Formula; Symmetry; Theory; Modulus of rigidity (G) [GPa]; Elastic modulus [GPa]; Poisson coefficient; Density [g/cm^3]; Bulk modulus (K) [GPa]; Universal elastic anisotropy (AU); observed
alpha-ThCl4; -; r2SCAN+rVV10; 13.0; 34.2; 0.32; 4.71; 28.5; 4.6; density 4.64 g/cm³ (tetragonal)
VAl; Cmmm; DFT-r2SCAN; 82.1; 198; 0.21; 4.45; 110; 1.6; -
YCu5; F-43m; DFT-r2SCAN; 35.8; 97.8; 0.37; 7.95; 121; 0.03; -
Sr2Ga7Sn; P-4m2; DFT-r2SCAN; 19.4; 52.0; 0.34; 5.82; 54.7; 12; -
Ni5Ir; C2/m; DFT-r2SCAN; 106; 276; 0.31; 11.9; 236; 0.67; -
MgZnTe2; P-4m2; r2SCAN+rVV10; 17.5; 46.3; 0.33; 4.66; 44.6; 0.75; -
MgP2O6; C2/c; DFT-r2SCAN; 45.7; 112; 0.22; 2.86; 65.0; 0.52; MgP2O6 (amorphous): density 2.43 g/cm³ (melt-quenched glass)
HgBeTe2; Pna21; r2SCAN+rVV10; 24.5; 63.3; 0.29; 6.97; 51.3; 0.26; -